PBEsol ΔSCF on r2SCAN+rVV10 geometries predicts that an S atom (bonded to O of the surface; accepting 2 H bonds from O) of adsorbed atomic S on trimethylsilylated α-cristobalite SiO2(101) (2.4 OSiMe3/nm², 2.4 OH/nm²) (at a coverage of 0.61/nm²) (remark: its lab check passed, but had no case like this; one of several forms of this termination; at best metastable, as a reacted form is lower; less sure, as electrons probably drifted into a level that the hole pulls down) has a S 2p3/2 core-level binding energy (CLBE, from the surface's pre-adsorption vacuum level, aligned to one measured peak) of 167.73 eV.
PBEsol ΔSCF on r2SCAN+rVV10 geometries predicts that an S atom (bonded to 2 H, and to Hf of the surface; donating an H bond to O) of intact adsorbed H2S on aminated monoclinic HfO2(001), with 3.8 bridging NH2 and 3.8 bridging OH per nm² (coverage 0.95 per nm²) (remark: its lab check passed, but had no case like this; the surface is metastable, as it has a lower form) has a S 2p3/2 core-level binding energy (CLBE, from the surface's pre-adsorption vacuum level, aligned to one measured peak) of 168.37 eV.
HSE06 ΔSCF on r2SCAN+rVV10 geometries predicts that an S atom (bonded to H and C, and to Zn of the surface; donating an H bond to O) of intact adsorbed EtSH on ZnO(0001) (wurtzite, hydroxylated, 5.6 bridging OH/nm²) (at a coverage of 0.92/nm²) (remark: its lab check passed, but had no case like this; the slab has an unscreened polarization field; the slab's own field lowers the top's lines by roughly 0.2 eV against the substrate's; at best metastable, as a reacted form is lower; a bond of the surface opens) has a S 2p3/2 core-level binding energy (CLBE, from the surface's pre-adsorption vacuum level, aligned to one measured peak) of 167.39 eV.
HSE06 ΔSCF on r2SCAN+rVV10 geometries predicts that an S atom (bonded to 2 Si of the surface) of adsorbed atomic S on H-terminated Si(111) (one H per top-layer Si atom) (at a coverage of 0.87/nm²) (remark: its lab check passed, but had no case like this; at best metastable, as a reacted form is lower; a bond of the surface opens) has a S 2p3/2 core-level binding energy (CLBE, from the surface's pre-adsorption vacuum level, aligned to one measured peak) of 166.26 eV.
PBEsol ΔSCF on HSE06 geometries gives an added S atom (bonded to 3 O at 1.53 to 1.56 Å; 2.8 Å into the amorphous InGaZnO4 from the interface) at an O vacancy with added S (charge +6; 2.8 Å into the amorphous InGaZnO4 from the interface) in a stack of amorphous InGaZnO4 capped with amorphous SiO2 (remark: atoms' shifts narrowly missed their lab check; one small model of the interface; includes a wider rearrangement of the stack; an unsure alignment; atoms move off their sites; the passivant doesn't stay bonded at the defect) a XPS binding energy of S 2p3/2 from the valence-band edge of amorphous InGaZnO4, with single-line calibration to experiment of 166.45 eV.